Calculated properties

gas-phase dissociative ionization e⁻ + Ti(GeH3)(NMe2)3 → Ti(NMe2)3⁺ + GeH3 + 2 e⁻ by r2SCAN-D4//ωB97X-D3(BJ) (remark: not checked against measurements) -> thermochemical threshold energy at 0 K 7.95 eV
bare, unpassivated amorphous Al₂O₃, Cl atom (bonded to Zr, and to Al of the surface; one of 2 alike) of intact adsorbed ZrCl4, adsorbed at an areal density of 0.90/nm² by r2SCAN on r2SCAN+rVV10 geometries (remark: one small patch, and a learned potential made the glass; at best metastable, as a reacted form is lower) -> Bader charge of Cl (ground state) -0.72 e, Bader charge of Cl (with the core hole, counting its charge) 0.02 e, adsorbate's gain of Bader electrons with the core hole (which overstates the charge transfer) 0.15
rutile TiO2 (P42/mnm), Y on Ti's site, charge 0, spin 1/2, about C1 symmetry, nucleus: Y with 6 O at 2.15 to 2.20 Å, part of the defect, 3.52 Å from the atom with the most spin by r2SCAN on HSE06 geometries (remark: the isotropic part lacks core polarization) -> isotropic ⁸⁹Y hyperfine coupling a 0.39 MHz, axial ⁸⁹Y hyperfine coupling b (A∥ = a + 2b) -0.05 MHz
zinc-blende GaAs (F4̄3m, #216), Te(As)-V(Ga), lowest-energy structure taken separately for each charge by HSE06 hybrid DFT -> transition level above valence band (-1/-2) 0.50 eV, pressure coefficient of the transition level's height above the valence band (-1/-2) -11 meV/GPa, pressure coefficient of the transition level's depth below the conduction band (-1/-2) 128 meV/GPa
trimethylsilylated α-cristobalite SiO₂(101) (2.4 OSiMe3/nm², 2.4 OH/nm²), C atom (in a molecule with no bond to the surface; bonded to 3 H and C; one of 4 alike) of intact adsorbed Zr(NEtMe)4, adsorbed at an areal density of 0.61/nm² by HSE06 ΔSCF on r2SCAN+rVV10 geometries (remark: not checked against measurements; one of several forms of this termination) -> core-level C 1s binding-energy shift (relative to C bonded to 3 H and C in gaseous Zr(NEtMe)4) -0.61 eV
Ga₂O₃ in the amorphous phase, O atom (neighbours Ga at 1.85 Å (which has 4 O), Ga at 1.88 Å (5 O), Ga at 2.01 Å (5 O)), non-defective cell, melt-quench realization 8, spectrum broadened by 1 eV, photon energies calibrated using the experimental ZnO peak by r2SCAN with a full core hole (remark: such values missed their lab check; a learned potential made the glass) -> onset of the O K-edge absorption (where the cross-section reaches 0.25 Mb) 533.18 eV, centroid of the O K-edge absorption (over 528 to 548 eV) 538.55 eV, peak energy of the O K-edge absorption (1st of 3 peaks) 534.9 eV, peak energy of the O K-edge absorption (2nd of 3 peaks) 539.8 eV, peak energy of the O K-edge absorption (3rd of 3 peaks) 545.1 eV
bare AlN(10-10), C atom (bonded to 2 F, and to N and Al of the surface) of intact adsorbed CF2, coverage 1.08 per nm² by PBEsol ΔSCF on r2SCAN+rVV10 geometries (remark: not checked against measurements; at best metastable, as a reacted form is lower) -> core-level C 1s binding-energy shift (relative to C bonded to 2 F in gaseous CF2) -4.90 eV
a-In–Ga–Zn–O with cation ratio In:Ga:Zn = 2:1:2, O atom (neighbours Zn at 2.01 Å (which has 5 O), In at 2.20 Å (6 O), In at 2.21 Å (6 O), In at 2.22 Å (4 O); 2.66 Å from the defect) at an O vacancy holding two H (charge 0; as two H on metals; the missing O was bonded to 3 In and 1 Zn; nearest metals In at 2.0 Å, Zn at 2.1 Å, In at 2.2 Å, In at 2.3 Å and Zn at 3.6 Å) by r2SCAN meta-GGA (remark: such values missed their lab check; a learned potential made the glass) -> quadrupole coupling C_Q of ¹⁷O 3.15 MHz, field-gradient asymmetry η 0.63
pristine Cu(111), W atom (bonded to 4 N) of intact adsorbed W(NtBu)2(NMe2)2, adsorbed at an areal density of 0.67/nm² by RPBE ΔSCF on r2SCAN+rVV10 geometries (remark: not checked against measurements; less sure for a transition metal in a compound) -> core-level W 4f7/2 binding-energy shift (relative to W bonded to 4 N in gaseous W(NtBu)2(NMe2)2, after adding the adsorbate-free surface's work function) -0.23 eV
amorphous InGaZnO₄ generated with a cooling rate of 3 K/ps, Zn atom (bonded to 4 O; 2.37 Å from the defect) at interstitial H (charge -1; as a hydroxyl; nearest metals Ga at 2.3 Å, Zn at 2.4 Å, Zn at 2.5 Å, Zn at 2.6 Å and In at 2.6 Å) by HSE06 on r2SCAN geometries (remark: such values missed their lab check; a learned potential made the glass; it may ionize in a larger cell; metals trap two of the electrons, and in HSE06 such forms are almost never as stable as charge +1) -> quadrupole coupling C_Q of ⁶⁷Zn -11.9 MHz
Ir (Fm3̄m, #225), random substitution of iridium by bromine, c = 2.9/100 per lattice site by DFT (PBEsol) -> density of states at the Fermi level 0.91 states/(eV atom)
second transition state in the aqueous cleavage of the Si-O bond of Si(OSiH3)(OH)F-OSiH3 (a cluster model of SiO2) by HF with H3PO4, 3 further explicit waters, etchant at 1 mol/L, its parts already together, associative path; at this point: H transfer by B3LYP-D4/C-PCM -> Si-O distance (bond to the leaving group) 1.810 Å, magnitude of the imaginary frequency 520 cm-1